Calculated properties

GGA-PBEsol predicts that a (111)-oriented slab of potassium hexachlorotechnetate (roughly 11 Å in thickness, outermost K sites occupied by Cs) has a vacuum work function of 4.77 eV.
HSE06 hybrid DFT gives the (010) surface of Ca2Zn3In (space group Cm) (6.8 Å film) a vacuum work function of 3.65 eV.
HSE06 hybrid DFT predicts that the (100) surface of TlHBr2 (space group I4/mcm) (14.7 Å film) has a height difference between the highest and lowest nuclei in the film of 14.60 angstrom and a minimum distance between any two atoms of 1.467 angstrom.
r2SCAN meta-GGA gives the (110) surface of Ba2Sr8Mg (space group C2/m) (6.1 Å film) a mean distance to the closest neighbouring atom of 3.906 angstrom, a height difference between the highest and lowest nuclei in the film of 6.106 angstrom and a minimum distance between any two atoms of 3.719 angstrom.
GGA-PBEsol predicts that tetragonal Er1 Si1 Ti1 (space group No. 129) has a total magnetic moment per atom of 0.89 μB/atom.
HSE06+D3(BJ) predicts that vanadium substituting for molybdenum in 3R-molybdenum disulphide (1/12 substitution) (remark: doubtful: it includes the strain energy of another functional's geometry) has a substitution energy of 0.08 eV.
MACE-MPA-0 (machine-learned potential) gives the neutral point defect Cr_Nb in monoclinic Cr1 N3 Nb1 W1 (space group No. 8) (24-atom supercell, referenced to the pure elements) an E_form of 1.59 eV.
SG4 gives a neutral N interstitial in ScHf4In5 (space group P4/mmm) (40-atom cell, from the pure elements) (remark: doubtful: it includes the strain energy of another functional's geometry) an E_form of -1.41 eV.
optB88-vdW gives a two-dimensional structure of monoclinic silver tetrachloroaurate (space group No. 15) (layer count 2) a calculated direct band gap of 0.967 eV.
vdW-DF3-opt1 gives the trigonal C4 Hf2 Si1 Ti1 (11-20) surface (space group No. 156) (6.8 Å thick) an ionization potential (IP) of 3.74 eV.
r2SCAN meta-GGA gives a neutral Ru vacancy (next to 4 Al, 2 Nb and 2 Ti) in Ti2NbRu6Al3 (space group C2/m) (24-atom cell, from the pure elements) an E_form of 2.57 eV.
r2SCAN meta-GGA gives orthorhombic Ga3 La4 Ni1 (space group No. 25) a density of states within about 0.4 eV of the Fermi energy of 0.913 states/eV per atom.